Ge3LaTi in P6_3/mmc by DFT-r2SCAN -> Ti quadrupolar coupling constant CQ (absolute value) 14.7 MHz, frequency of the uppermost Ti NQR line 3.15 MHz, Vzz(Ge) -3.70 ×10²¹ V/m², EFG asymmetry (Ge) 0.31, Ge quadrupolar coupling constant CQ (absolute value) 17.5 MHz, frequency of the uppermost Ge NQR line 2.90 MHz
GeRbSe5Ta in P-1 by r2SCAN+rVV10 -> Ge quadrupolar coupling constant CQ (absolute value) 19.2 MHz, frequency of the uppermost Ge NQR line 3.08 MHz, Vzz(Ta) 6.78 ×10²¹ V/m², EFG asymmetry (Ta) 0.63, Ta quadrupolar coupling constant CQ (absolute value) 520 MHz, frequency of the uppermost Ta NQR line 107 MHz
Ca2OSiSr in P4/mmm by DFT-r2SCAN -> Ca quadrupolar coupling constant CQ (absolute value) 4.14 MHz, frequency of the uppermost Ca NQR line 0.888 MHz, Vzz(Si) 1.76 ×10²¹ V/m², EFG asymmetry (Si) 0.00, Vzz(O) -1.75 ×10²¹ V/m², EFG asymmetry (O) 0.00
La2Mg3Ru2 in C2/m by DFT-r2SCAN -> Ru quadrupolar coupling constant CQ (absolute value) 50.9 MHz, frequency of the uppermost Ru NQR line 15.2 MHz